Q: What does rev-vdW-DF2 on r2SCAN+rVV10 geometries give for one H2 molecule on free-standing monolayer 1H-WS2 with a vacancy of one W and three of its S neighbours (cut from the upper face) (remark: r2SCAN+rVV10 missed its lab check on the few such cases measured; the defect has reconstructed, with an atom moved to another site; the molecule can also react with the sheet)?
A: The upper-side physisorption binding energy, negative if binding is favourable is -0.072 eV.

Task: estimate the rev-vdW-DF2 on r2SCAN+rVV10 geometries result for one Ne atom on free-standing monolayer h-BN with a 16-atom hole (four rings, fused as in pyrene) whose 10 rim atoms each carry one H (inequivalent top and bottom sides of the relaxed defect, top assigned to one of them by convention) (remark: r2SCAN+rVV10 missed its lab check on the few such cases measured).
Answer: adsorption energy (in its physisorption well on the way in from above, negative if bound) -0.044 eV

Task: estimate the rev-vdW-DF2 result for C/Ru(10-11) (C coverage 1.5 atoms/nm², lowest-energy site) (remark: this method missed its lab check on pure metals).
Answer: adsorption energy E_ads of C referenced to CH₄(g) − 2 H₂(g) (negative when exothermic) 0.49 eV

Q: What does r2SCAN+rVV10 on rescaled rev-vdW-DF2 geometries give for atomic N on the Al-terminated γ-TiAl(110) surface (indices of the four-atom cell, 1.5 N atoms/nm², most stable site) (remark: the same calculation in rev-vdW-DF2 missed its lab check on pure metals; the slab may have a lower magnetic state)?
A: The E_ads(N) vs. NH₃(g) − 3/2 H₂(g) (exothermic if < 0) is -1.21 eV.

Q: What does RPBE-D3(0) on r2SCAN+rVV10 geometries give for one H2 molecule on free-standing graphene with a 16-atom hole (four rings, fused as in pyrene) whose 10 rim atoms are replaced by O (remark: r2SCAN+rVV10 missed its lab check on the few such cases measured)?
A: The physisorption binding energy Eb (negative for a bound state) is -0.058 eV.

Q: What does r2SCAN+rVV10 on rescaled rev-vdW-DF2 geometries give for atomic Cl on the Cu(100) surface (1.7 Cl atoms/nm², most stable site) (remark: the same calculation in rev-vdW-DF2 missed its lab check on pure metals)?
A: The adsorption energy of Cl referenced to gaseous HCl minus ½ H₂, negative if exothermic is -1.51 eV.